Computed values

HSE06-D3(BJ)//r²SCAN+rVV10 run on amorphous HfO2 with 6.7 OH per nm², reaction Hf(NMe2)4 → HfC8H24N4(H)* (in which the surface's O-H bond parts, with what it took from the surface in brackets; Hf(NMe2)4 = tetrakis(dimethylamido)hafnium) at a full inhibitor layer of chlorotrimethylsilane (bound by SiMe3Cl + H* → SiC3H9* + HCl; 2.5 per nm²), less one molecule per cell,, 1.19 nm² cell (remark: not checked against measurements; one patch of a glass that a learned potential made) finished: TS energy relative to separated reactants = -0.99 eV, energy barrier with respect to the adsorbed state = 0.30 eV, ETS(inhibited) − ETS(uninhibited), each at its best site = 1.49 eV
HSE06-D3(BJ)//r²SCAN+rVV10 run on hydroxylated (0001) surface of α-quartz SiO₂ with 9.7 geminal Si-OH groups per nm², etch step (*O)SiCl3 + HCl(g) + H2O(g) → *OH + H2O(g) + SiCl4(g) (HCl breaking the last Si-O back bond, with H2O as the proton's relay; once the site has reacted with 1 HCl), 1.44 nm² surface cell (remark: r2SCAN+rVV10 missed its lab check on barriers) finished: barrier height relative to the separated reactants = 0.38 eV, back-reaction barrier from an intermediate = 1.77 eV, effective barrier (largest energy rise from an earlier to a later state along the pathway, including desorption) = 1.46 eV
r²SCAN+rVV10 run on clean (110) facet of W, reaction Ta(NMe2)5 → Ta(NMe2)4* + NMe2* (Ta(NMe2)5 = pentakis(dimethylamido)tantalum) at a full inhibitor layer of (dimethylamino)trimethylsilane (bound by SiMe3(NMe2) → SiC5H14N* + ½ H2; 2.0 per nm²), 1.48 nm² supercell (remark: not checked against measurements; the inhibitors move aside, over an unknown barrier) finished: TS energy relative to separated reactants = 2.14 eV, energy barrier with respect to the adsorbed state = 2.77 eV, ETS(inhibited) − ETS(uninhibited), each at its best site = 4.69 eV
HSE06-D3(BJ)//r²SCAN+rVV10 run on amorphous Al2O3 with 7.2 OH per nm², reaction Mo(MeCp)(CO)2(NO) → Mo(MeCp)(CO)(NO)* + CO (Mo(MeCp)(CO)2(NO) = dicarbonyl(methylcyclopentadienyl)(nitrosyl)molybdenum) at a full inhibitor layer of aniline (bound by aniline + OH* → C6H6N* + H2O; 4.5 per nm²), 1.11 nm² cell (remark: not checked against measurements; a structure isn't fully relaxed; a surface atom is drawn up, over an unknown barrier; from a constrained structure, not a true saddle; one patch of a glass that a learned potential made; the slab has a lower form) finished: TS energy relative to separated reactants = 5.90 eV, energy barrier with respect to the adsorbed state = 6.54 eV, ETS(inhibited) − ETS(uninhibited), each at its best site = 5.78 eV
rev-vdW-DF2 on r²SCAN+rVV10 geometries run on amorphous HfSiO4, reaction Si-O + H2O → Si-OH + H-O of one molecule with one Si-O bond, at one 1.59 Å bond picked for a low transition state, with the attacked Si bonded to 4 O, and the leaving O to 1 Si and 1 Hf at an angle of 117° to the bond (remark: barely checked against measurements; a learned potential made the glass; other bonds change too; probably about 0.2 eV too low, to judge by coupled cluster on molecules; the search is unsure in glasses with a metal; the attacked bond doesn't fully break) finished: transition state energy ETS (referenced to the free gas and pristine glass) = -0.18 eV
r²SCAN+rVV10 run on clean (111) facet of Cu, reaction Hf(NMe2)4 → Hf(NMe2)3* + NMe2* (Hf(NMe2)4 = tetrakis(dimethylamido)hafnium) at a full inhibitor layer of pyridine (bound by pyridine → C5H4N* + ½ H2; 4.7 per nm²), 1.48 nm² supercell (remark: not checked against measurements; from a constrained structure, not a true saddle; the inhibitors move aside, over an unknown barrier) finished: TS energy relative to separated reactants = 3.59 eV, energy barrier with respect to the adsorbed state = 4.24 eV
HSE06-D3(BJ)//r²SCAN+rVV10 run on amorphous Si3N4 with 4.3 NH2 and 4.3 NH per nm², reaction [C2H3O2]* + Hf(MeCp)2Me2 → Me* + [C2H3O2]Hf(MeCp)2Me (Hf(MeCp)2Me2 = dimethylbis(methylcyclopentadienyl)hafnium) at a full inhibitor layer of acetic acid (bound by AcOH + NH2* → C2H3O2* + NH3; 4.3 per nm²), less one molecule per cell,, 1.16 nm² cell (remark: not checked against measurements; from a constrained structure, not a true saddle; its edge-sharing tetrahedra may be unusually reactive; one patch of a glass that a learned potential made; the slab has a lower form) finished: TS energy relative to separated reactants = 0.80 eV
rev-vdW-DF2//r²SCAN+rVV10 run on a-TiO₂ (4.1 OH/nm²), reaction Ru(tmm)(CO)3 → Ru(tmm)(CO)2* + CO (Ru(tmm)(CO)3 = tricarbonyl(trimethylenemethane)ruthenium) at a full inhibitor layer of aniline (bound by aniline + OH* → C6H6N* + H2O; 2.7 per nm²), 1.46 nm² supercell (remark: not checked against measurements; from a constrained structure, not a true saddle; one patch of a glass that a learned potential made) finished: TS energy relative to separated reactants = 0.95 eV, energy barrier with respect to the adsorbed state = 1.75 eV, ETS(inhibited) − ETS(uninhibited), each at its best site = -0.10 eV
rev-vdW-DF2//r²SCAN+rVV10 run on clean (0001) facet of Ru, reaction Ru(C6H6)(chd) → C12H13Ru* + H* (by C-H scission; Ru(C6H6)(chd) = (benzene)(1,3-cyclohexadiene)ruthenium) at a full inhibitor layer of acetylacetone (enol) (bound by Hacac → C5H7O2* + ½ H2; 2.5 per nm²), less one molecule per cell,, 1.57 nm² supercell (remark: not checked against measurements; a spectator ligand has slipped on or left its metal) finished: TS energy relative to separated reactants = 0.30 eV, energy barrier with respect to the adsorbed state = 1.07 eV, ETS(inhibited) − ETS(uninhibited), each at its best site = 2.93 eV
r²SCAN+rVV10 run on bare TiN(100), reaction MoCl5 → MoCl5* (between the inhibitors) at a full inhibitor layer of benzotriazole (bound by benzotriazole → C6H4N3* + ½ H2; 5.0 per nm²), less one molecule per cell,, 1.78 nm² cell (remark: not checked against measurements; the top may be a constrained point on the way into the layer) finished: TS energy relative to separated reactants = 0.14 eV
HSE06-D3(BJ)//r²SCAN+rVV10 run on H-capped silicon (100)-(2×1) surface, one H on each atom of the dimers, reaction [C4H9O3P]H* + MoCl5 → [C4H9O3P]MoCl4* + HCl at a full inhibitor layer of butylphosphonic acid (bound by BuPO3H2 + H* → PC4H10O3* + H2; 5.1 per nm²), less one molecule per cell,, 1.18 nm² supercell (remark: not checked against measurements; from a constrained structure, not a true saddle; its electronic state is in doubt; the true top may be higher) finished: TS energy relative to separated reactants = 0.27 eV, energy barrier with respect to the adsorbed state = 0.93 eV
optB88-vdW//r²SCAN+rVV10 run on clean (110) facet of Mo, reaction Mo(CO)6 → Mo(CO)5* + CO* at a full inhibitor layer of (dimethylamino)trimethylsilane (bound by SiMe3(NMe2) → SiC5H14N* + ½ H2; 2.0 per nm²), less one molecule per cell,, 1.54 nm² supercell (remark: not checked against measurements; from a constrained structure, not a true saddle) finished: TS energy relative to separated reactants = -5.19 eV, ETS(inhibited) − ETS(uninhibited), each at its best site = -0.87 eV